formula	symmetry	case	method	calculated band gap [eV]
LuScSi2S7	C2	at 8 GPa	r2SCANh	2.59